Simulation summary

Crystal  Symmetry  System  lab value  Method  Remark  εs
rhombohedral AlZnSbTe  No. 160  uniaxial [1-100] strain of +2%, laterally clamped  -  DFT-r2SCAN  -  11.5
monoclinic Ga2Na2OSe3  No. 5  -  -  DFT-PBEsol  -  11.0
MgZnGeSe4  I-4  -  -  DFT-PBEsol  -  10.5
monoclinic MgB2SeS3  No. 8  -  -  DFT-PBEsol  -  14.9
rhombohedral SrCaAg2Cl6  No. 146  -  -  DFT-PBEsol  -  8.3
monoclinic CaGeS2  No. 6  -  -  DFT-PBEsol  doubtful  46.0
tetragonal Na2FrAsS4  No. 121  -  -  DFT-r2SCAN  -  6.8
monoclinic BiYRb2Te4  No. 10  -  -  DFT-PBEsol  -  18.4
LiNbO3-type magnesium metasilicate  -  -  MgSiO3 (enstatite, Pbca): static permittivity = 8 (typical rounded value, at MHz to GHz)  DFT-PBEsol  -  13.4
Rb2K2BeP2  R3m  -  -  r2SCAN+D3(BJ)-ATM  -  7.8
zinc-blende gallium mononitride  No. 216  +2.4% biaxial strain parallel to (110)  unstrained GaN (zincblende, F-43m): static permittivity = 9.4 (300 K)  r2SCAN+D4  -  10.5
NaLuS2  R-3m  -  -  DFT-PBEsol  -  13.3
hexagonal AcKTe2  No. 194  -  -  DFT-PBEsol  -  12.3
cubic trigermanium tetranitride  No. 220  -  Ge3N4 (phase not stated): static permittivity = 6.5 (film)  DFT-PBEsol  -  12.3
tetragonal Al2MgSe4  No. 121  (001) plane strained biaxially by +3%, remaining dimensions unchanged  -  DFT-r2SCAN  -  7.6
orthorhombic strontium dioxide  No. 63  +2.25% [001] uniaxial strain  -  DFT-r2SCAN  -  7.0
InGaY2N4  R3m  +3.6% uniaxial strain along [11-20], other dimensions held  -  DFT-r2SCAN  doubtful  14.7
cubic TaGaBa2O6  No. 225  in the Ba2InTaO6 lattice  -  r2SCAN+D3(BJ)-ATM  -  169.6
rhombohedral KF2  No. 166  -  -  DFT-PBEsol  doubtful  7.5
bixbyite gallium sesquioxide  -  P = 3 GPa  Ga2O3 (C2/m) at ambient pressure: static permittivity = 10 (approximate)  DFT-r2SCAN  -  11.9
rhombohedral CaHOF  No. 160  +1.6% biaxial strain parallel to (0001)  -  DFT-PBEsol  -  5.9
monoclinic Au2AsPS8  No. 5  -  -  DFT-PBEsol  doubtful  12.1
BeCdSnSiP4  I-4  -  -  DFT-r2SCAN  -  12.1
monoclinic ZnMgCdS3  No. 9  -  -  DFT-r2SCAN  -  7.9
Ag2Al2S2TeSe  P1  -  -  DFT-PBEsol  doubtful  9.6
trigonal lithium metaniobate  -  -  static permittivity = 28 (single crystal, along polar axis)  DFT-r2SCAN  -  34.3
tetragonal BiTlLi2O4  No. 121  -  -  DFT-r2SCAN  -  22.8
Rb2ZnCl2Br2  I4/mmm  -  -  DFT-PBEsol  -  15.8
tetragonal CdMgCs2As2  No. 115  -  -  DFT-PBEsol  doubtful  14.5
tetragonal ZnBeTe2  No. 122  -  -  DFT-PBEsol  -  10.1
cubic Sn3Pt4Ti4Si  No. 215  -  -  DFT-PBEsol  doubtful  25.3
rhombohedral strontium hexafluoroplumbate(IV)  No. 148  applied [1-100]–[11-20] shear of +2.25%  -  DFT-r2SCAN  doubtful: the cells may differ in a second way, such as a distortion that only some of them made, so their differences needn't come from the stated change  4.9